DFT results

When Sn2CoMg2 (C2/c) is calculated with DFT-r2SCAN, the electric field gradient (EFG) Vzz at magnesium nuclei is 1.13 ×10²¹ V/m², the quadrupole asymmetry parameter for magnesium is 0.38, the Mg NQCC (absolute value) is 5.45 MHz, the highest zero-field quadrupole resonance frequency of the Mg nuclei is 1.59 MHz, the electric field gradient (EFG) Vzz at cobalt nuclei is -4.15 ×10²¹ V/m² and the quadrupole asymmetry parameter for cobalt is 0.74.

When Zr5Mn4Fe (P4/mmm) is calculated with DFT-r2SCAN, the electric field gradient (EFG) Vzz at iron nuclei is 0.35 ×10²¹ V/m² and the quadrupole asymmetry parameter for iron is 0.00.

We ran DFT-r2SCAN on GaZn2Ca5 (I4/mcm) and found that its electric field gradient (EFG) Vzz at gallium nuclei is 3.24 ×10²¹ V/m², its quadrupole asymmetry parameter for gallium is 0.00, its Ga NQCC (absolute value) is 13.4 MHz and its highest zero-field quadrupole resonance frequency of the Ga nuclei is 6.71 MHz.

When dibarium nitride (P-3m1) is calculated with r2SCAN+rVV10, the electric field gradient (EFG) Vzz at barium nuclei is -8.45 ×10²¹ V/m², the quadrupole asymmetry parameter for barium is 0.00, the Ba NQCC (absolute value) is 48.2 MHz, the highest zero-field quadrupole resonance frequency of the Ba nuclei is 24.1 MHz, the electric field gradient (EFG) Vzz at nitrogen nuclei is 0.36 ×10²¹ V/m² and the quadrupole asymmetry parameter for nitrogen is 0.00.

We ran DFT-r2SCAN on HgBaF4 (C2/c) and found that its electric field gradient (EFG) Vzz at barium nuclei is 1.19 ×10²¹ V/m², its quadrupole asymmetry parameter for barium is 0.08, its Ba NQCC (absolute value) is 6.79 MHz and its highest zero-field quadrupole resonance frequency of the Ba nuclei is 3.40 MHz.

When Ta3Ti (P4/mmm) is calculated with DFT-r2SCAN, the electric field gradient (EFG) Vzz at titanium nuclei is 0.62 ×10²¹ V/m², the quadrupole asymmetry parameter for titanium is 0.00, the Ti NQCC (absolute value) is 3.68 MHz and the highest zero-field quadrupole resonance frequency of the Ti nuclei is 0.788 MHz.

When Ca2Au2Ga (C2/m) is calculated with DFT-r2SCAN, the electric field gradient (EFG) Vzz at gallium nuclei is 6.40 ×10²¹ V/m², the quadrupole asymmetry parameter for gallium is 0.24, the Ga NQCC (absolute value) is 26.5 MHz and the highest zero-field quadrupole resonance frequency of the Ga nuclei is 13.4 MHz.

When davemaoite (monocalcium silicate) (Pm-3m) is calculated with DFT-r2SCAN, the electric field gradient (EFG) Vzz at calcium nuclei is 0.00 ×10²¹ V/m², the electric field gradient (EFG) Vzz at silicon nuclei is 0.00 ×10²¹ V/m², the electric field gradient (EFG) Vzz at oxygen nuclei is 9.92 ×10²¹ V/m², the quadrupole asymmetry parameter for oxygen is 0.00, the O NQCC (absolute value) is 6.14 MHz and the highest zero-field quadrupole resonance frequency of the O nuclei is 1.84 MHz.

When IrRuAlO6 (P-31c) is calculated with DFT-r2SCAN, the electric field gradient (EFG) Vzz at aluminum nuclei is 0.16 ×10²¹ V/m², the quadrupole asymmetry parameter for aluminum is 0.00, the Al NQCC (absolute value) is 0.568 MHz, the highest zero-field quadrupole resonance frequency of the Al nuclei is 0.171 MHz, the electric field gradient (EFG) Vzz at ruthenium nuclei is 3.28 ×10²¹ V/m² and the quadrupole asymmetry parameter for ruthenium is 0.00.

When monoclinic ytterbium oxide hydroxide is calculated with DFT-r2SCAN, the electric field gradient (EFG) Vzz at hydrogen nuclei is 4.47 ×10²¹ V/m², the quadrupole asymmetry parameter for hydrogen is 0.00, the H NQCC (absolute value) is 0.309 MHz and the highest zero-field quadrupole resonance frequency of the H nuclei is 0.232 MHz.

We ran DFT-r2SCAN on SnTi4Sb2 (I-42d) and found that its electric field gradient (EFG) Vzz at titanium nuclei is 1.69 ×10²¹ V/m², its quadrupole asymmetry parameter for titanium is 0.49, its Ti NQCC (absolute value) is 10.1 MHz, its highest zero-field quadrupole resonance frequency of the Ti nuclei is 2.11 MHz, its electric field gradient (EFG) Vzz at tin nuclei is 0.29 ×10²¹ V/m² and its quadrupole asymmetry parameter for tin is 0.00.

When Pt3RhTa4 (C2/m) is calculated with DFT-r2SCAN, the electric field gradient (EFG) Vzz at rhodium nuclei is -5.60 ×10²¹ V/m² and the quadrupole asymmetry parameter for rhodium is 0.00.

We ran r2SCAN+rVV10 on MnCeBa3S6 (R-3c) and found that its electric field gradient (EFG) Vzz at barium nuclei is 5.29 ×10²¹ V/m², its quadrupole asymmetry parameter for barium is 0.15, its Ba NQCC (absolute value) is 30.2 MHz, its highest zero-field quadrupole resonance frequency of the Ba nuclei is 15.2 MHz, its electric field gradient (EFG) Vzz at manganese nuclei is -0.55 ×10²¹ V/m² and its quadrupole asymmetry parameter for manganese is 0.00.

When Fe8As (I4/mmm) is calculated with DFT-r2SCAN, the electric field gradient (EFG) Vzz at arsenic nuclei is 3.00 ×10²¹ V/m², the quadrupole asymmetry parameter for arsenic is 0.00, the As NQCC (absolute value) is 22.5 MHz and the highest zero-field quadrupole resonance frequency of the As nuclei is 11.3 MHz.

We ran DFT-r2SCAN on NaGe3P3 (Pmc2_1) and found that its electric field gradient (EFG) Vzz at sodium nuclei is -0.56 ×10²¹ V/m², its quadrupole asymmetry parameter for sodium is 0.07, its Na NQCC (absolute value) is 1.40 MHz and its highest zero-field quadrupole resonance frequency of the Na nuclei is 0.703 MHz.

When ReKF6 (R-3m) is calculated with DFT-r2SCAN, the electric field gradient (EFG) Vzz at potassium nuclei is 1.41 ×10²¹ V/m², the quadrupole asymmetry parameter for potassium is 0.25, the K NQCC (absolute value) is 2.05 MHz, the highest zero-field quadrupole resonance frequency of the K nuclei is 1.04 MHz, the electric field gradient (EFG) Vzz at rhenium nuclei is 32.3 ×10²¹ V/m² and the quadrupole asymmetry parameter for rhenium is 0.66.

We ran DFT-r2SCAN on CuFeSb (P4/nmm) and found that its electric field gradient (EFG) Vzz at iron nuclei is 0.50 ×10²¹ V/m², its quadrupole asymmetry parameter for iron is 0.00, its electric field gradient (EFG) Vzz at copper nuclei is -1.35 ×10²¹ V/m², its quadrupole asymmetry parameter for copper is 0.00, its Cu NQCC (absolute value) is 7.17 MHz and its highest zero-field quadrupole resonance frequency of the Cu nuclei is 3.58 MHz.

We ran DFT-r2SCAN on Al3AgMg3Ge2 (P-62m) and found that its electric field gradient (EFG) Vzz at magnesium nuclei is -0.39 ×10²¹ V/m², its quadrupole asymmetry parameter for magnesium is 0.55, its Mg NQCC (absolute value) is 1.88 MHz, its highest zero-field quadrupole resonance frequency of the Mg nuclei is 0.535 MHz, its electric field gradient (EFG) Vzz at aluminum nuclei is 0.63 ×10²¹ V/m² and its quadrupole asymmetry parameter for aluminum is 0.83.

When CeNiRu2B2 (Cmmm) is calculated with DFT-r2SCAN, the electric field gradient (EFG) Vzz at nickel nuclei is -0.40 ×10²¹ V/m², the quadrupole asymmetry parameter for nickel is 0.65, the Ni NQCC (absolute value) is 1.55 MHz, the highest zero-field quadrupole resonance frequency of the Ni nuclei is 0.829 MHz, the electric field gradient (EFG) Vzz at ruthenium nuclei is 6.99 ×10²¹ V/m² and the quadrupole asymmetry parameter for ruthenium is 0.82.

We ran r2SCAN+rVV10 on HfPbTl2Te4 (C2/c) and found that its electric field gradient (EFG) Vzz at thallium nuclei is -3.48 ×10²¹ V/m², its quadrupole asymmetry parameter for thallium is 0.92, its electric field gradient (EFG) Vzz at lead nuclei is -4.78 ×10²¹ V/m², its quadrupole asymmetry parameter for lead is 0.41, its electric field gradient (EFG) Vzz at hafnium nuclei is -2.01 ×10²¹ V/m² and its quadrupole asymmetry parameter for hafnium is 0.76.

When PuLaLi2Se4 (P2/m) is calculated with r2SCAN+rVV10, the electric field gradient (EFG) Vzz at lanthanum nuclei is 3.34 ×10²¹ V/m², the quadrupole asymmetry parameter for lanthanum is 0.27, the La NQCC (absolute value) is 16.7 MHz and the highest zero-field quadrupole resonance frequency of the La nuclei is 3.54 MHz.

We ran r2SCAN+rVV10 on RaNa2As4 (C2/c) and found that its electric field gradient (EFG) Vzz at sodium nuclei is -0.44 ×10²¹ V/m², its quadrupole asymmetry parameter for sodium is 0.93, its Na NQCC (absolute value) is 1.11 MHz, its highest zero-field quadrupole resonance frequency of the Na nuclei is 0.630 MHz, its electric field gradient (EFG) Vzz at radium nuclei is 24.0 ×10²¹ V/m² and its quadrupole asymmetry parameter for radium is 0.85.

When Co3Rh (Pmm2) is calculated with DFT-r2SCAN, the electric field gradient (EFG) Vzz at rhodium nuclei is 1.65 ×10²¹ V/m² and the quadrupole asymmetry parameter for rhodium is 0.24.

When CuAuTe2 (C2/m) is calculated with r2SCAN+rVV10, the electric field gradient (EFG) Vzz at copper nuclei is 1.20 ×10²¹ V/m², the quadrupole asymmetry parameter for copper is 0.80, the Cu NQCC (absolute value) is 6.37 MHz, the highest zero-field quadrupole resonance frequency of the Cu nuclei is 3.51 MHz, the electric field gradient (EFG) Vzz at tellurium nuclei is 20.2 ×10²¹ V/m² and the quadrupole asymmetry parameter for tellurium is 0.00.

We ran DFT-r2SCAN on Zn2AuMg8 (Immm) and found that its electric field gradient (EFG) Vzz at zinc nuclei is 1.12 ×10²¹ V/m², its quadrupole asymmetry parameter for zinc is 0.82, its Zn NQCC (absolute value) is 3.32 MHz and its highest zero-field quadrupole resonance frequency of the Zn nuclei is 0.904 MHz.

We ran DFT-r2SCAN on AuAg4Sr (F-43m) and found that its electric field gradient (EFG) Vzz at strontium nuclei is 0.00 ×10²¹ V/m², its electric field gradient (EFG) Vzz at silver nuclei is -11.5 ×10²¹ V/m², its quadrupole asymmetry parameter for silver is 0.00 and its electric field gradient (EFG) Vzz at gold nuclei is 0.00 ×10²¹ V/m².

We ran DFT-r2SCAN on Zn2RuLa2 (C2/m) and found that its electric field gradient (EFG) Vzz at ruthenium nuclei is -10.9 ×10²¹ V/m², its quadrupole asymmetry parameter for ruthenium is 0.19, its Ru NQCC (absolute value) is 121 MHz and its highest zero-field quadrupole resonance frequency of the Ru nuclei is 36.1 MHz.

We ran r2SCAN+rVV10 on BSeF (P3m1) and found that its electric field gradient (EFG) Vzz at boron nuclei is -0.61 ×10²¹ V/m², its quadrupole asymmetry parameter for boron is 0.00, its B NQCC (absolute value) is 0.600 MHz, its highest zero-field quadrupole resonance frequency of the B nuclei is 0.300 MHz, its electric field gradient (EFG) Vzz at selenium nuclei is -26.1 ×10²¹ V/m² and its quadrupole asymmetry parameter for selenium is 0.00.

When TcMg2LiN4 (Pmn2_1) is calculated with DFT-r2SCAN, the electric field gradient (EFG) Vzz at lithium nuclei is 0.05 ×10²¹ V/m², the quadrupole asymmetry parameter for lithium is 0.76, the Li NQCC (absolute value) is 0.049 MHz, the highest zero-field quadrupole resonance frequency of the Li nuclei is 0.027 MHz, the electric field gradient (EFG) Vzz at magnesium nuclei is 0.58 ×10²¹ V/m² and the quadrupole asymmetry parameter for magnesium is 0.31.

When TcNaRbCl6 (P-31c) is calculated with r2SCAN+rVV10, the electric field gradient (EFG) Vzz at chlorine nuclei is 15.4 ×10²¹ V/m², the quadrupole asymmetry parameter for chlorine is 0.09, the Cl NQCC (absolute value) is 30.5 MHz and the highest zero-field quadrupole resonance frequency of the Cl nuclei is 15.3 MHz.

We ran r2SCAN+U on Ca2FeAl2HSi4BO16 (P-1) and found that its electric field gradient (EFG) Vzz at boron nuclei is -0.58 ×10²¹ V/m², its quadrupole asymmetry parameter for boron is 0.73, its B NQCC (absolute value) is 0.567 MHz and its highest zero-field quadrupole resonance frequency of the B nuclei is 0.308 MHz.

When Ga3Zn2Mg2 (C2/m) is calculated with DFT-r2SCAN, the electric field gradient (EFG) Vzz at magnesium nuclei is -0.68 ×10²¹ V/m², the quadrupole asymmetry parameter for magnesium is 0.62, the Mg NQCC (absolute value) is 3.27 MHz, the highest zero-field quadrupole resonance frequency of the Mg nuclei is 0.920 MHz, the electric field gradient (EFG) Vzz at zinc nuclei is -2.26 ×10²¹ V/m² and the quadrupole asymmetry parameter for zinc is 0.78.